Calculated properties

With r²SCAN+rVV10, we obtain for a free-standing HfO2 slab (parent phase: monoclinic P21/c, orientation: (011), cation layers: 8) (zero adsorbate coverage) (remark: not checked against measurements) a surface formation energy (mean of both faces) of 2.0 J/m², an E_rel (reference: bulk monoclinic P21/c) of 576.9 meV per cation and an absolute electrostatic potential energy difference between the vacuum regions on either side of the slab of 0.00 eV. With r²SCAN+rVV10, we obtain for an unsupported monoclinic θ-Al2O3(010) film (C2/m, 5 cation layers) (indices in the a, b, c = 11.8, 2.9, 5.6 Å setting, adsorbate-free) (remark: not checked against measurements; it may have no barrier to the lower form; only metastable) a surface formation energy (mean of both faces) of 2.5 J/m², an energy relative to the bulk α (corundum, R-3c) phase of 1068.6 meV per cation, an E − E_min (E_min: lowest energy found for this film) of 160 meV per cation and an absolute electrostatic potential energy difference between the vacuum regions on either side of the slab of 0.93 eV. Calculations on a free-standing ZrO2 slab (parent phase: monoclinic P21/c, orientation: (011), cation layers: 8) (HCl uptake: 3 per 38 Å² per face) with LDA on r²SCAN+rVV10 geometries (remark: not checked against measurements) yield a surface formation energy (mean of both faces, relative to the crystal and free HCl at 0 K) of -0.6 J/m², an energy measured from the monoclinic (P21/c) bulk and a reservoir of free HCl at 0 K of -176.8 meV per cation and a total-energy change on adsorption per HCl added to the pristine slab (negative if stabilizing) of -1.805 eV. With r²SCAN+rVV10, we obtain for a freestanding (100)-oriented rutile TiO2 (P42/mnm) film 6 cation layers thick (1 adsorbed NH3 per face in a 2×2 cell (54 Å²)) (remark: not checked against measurements) a surface formation energy (mean of both faces, relative to the crystal and free NH3 at 0 K) of 0.7 J/m². With RPBE//rev-vdW-DF2, we obtain for the (102) surface of IrSi [Pnma] (outer planes as cut: Ir/Ir/Si/Ir at depths of 0.0/0.5/1.1/1.4 Å, axes: 5.6 × 3.3 × 6.3 Å) (remark: not checked against measurements) a surface formation energy (at mid-range chemical potentials) of 2.1 J/m². Calculations on a free-standing Hf0.5Zr0.5O2 slab (parent phase: monoclinic P21/c, orientation: (001), cation layers: 6) (ordered in alternate Hf and Zr planes, both in-plane lattice constants strained by -1.5%, zero adsorbate coverage) with one-shot HSE06 on r²SCAN+rVV10 orbitals and geometries (remark: not checked against measurements) yield a surface formation energy (mean of both faces, relative to the equally strained crystal) of 1.5 J/m², a formation energy from unstrained monoclinic (P21/c) bulk of 415.3 meV per cation and an energy of the bulk counterpart under the same strain above the strain-free bulk P21/c phase of 18.2 meV per cation. With RPBE//rev-vdW-DF2, we obtain for a Rh2Si(1 0 2) slab [Pnma, No. 62] (outer planes as cut: Rh/Rh/Rh/Si at depths of 0.0/0.4/0.9/1.1 Å, axes: 5.5 × 3.9 × 7.4 Å) (remark: not checked against measurements) a surface formation energy (at mid-range chemical potentials) of 1.7 J/m². Calculations on the (5 5 -1) facet of nickel monoaluminide (NiAl) [Pm-3m, No. 221] (unreconstructed stepped surface with (110) terraces, edge termination ranked second in stability by PBEsol at midpoint chemical potentials, minimum coordination number 7 (on Ni), Al-deficient by 0.5 atoms per period vs. bulk and terraces) with RPBE on rescaled PBEsol geometries (remark: not checked against measurements) yield a surface formation energy (chemical potentials midway between the pure elements' limits) of 1.6 J/m². Calculations on a freestanding (110)-oriented rutile GeO2 (P42/mnm) film 4 cation layers thick (1 adsorbed NH3 per face in a 2×1 cell (36 Å²)) with one-shot HSE06 on r²SCAN+rVV10 orbitals and geometries (remark: not checked against measurements) yield a surface formation energy (mean of both faces, relative to the crystal and free NH3 at 0 K) of 0.4 J/m², an excess energy over bulk rutile (space group P42/mnm) and isolated NH3 at 0 K of 110.9 meV per cation and a total-energy change on adsorption per NH3 added to the pristine slab (negative if stabilizing) of -1.408 eV. With LDA on r²SCAN+rVV10 geometries, we obtain for a free-standing (11-20) film of 10 cation layers cut from wurtzite (P63mc) AlN (with 1 HF taken up on each face per 27 Å² cell) (remark: not checked against measurements) a surface formation energy (mean of both faces, relative to the crystal and free HF at 0 K) of 0.6 J/m², a formation energy from bulk wurtzite (P63mc) and free HF molecules at 0 K of 106.7 meV per cation and a total-energy change on adsorption per HF added to the pristine slab (negative if stabilizing) of -3.233 eV. Calculations on a self-standing CeO2(111) film of 5 cationic layers derived from the bulk Fm-3m fluorite structure (H2O uptake: 7 per 51 Å² per face) with PBEsol on r²SCAN+rVV10 geometries (remark: the same calculation in r2SCAN+rVV10 missed its lab check) yield a surface formation energy (mean of both faces, relative to the crystal and free H2O at 0 K) of -0.8 J/m² and a total-energy change on adsorption per H2O added to the pristine slab (negative if stabilizing) of -0.747 eV.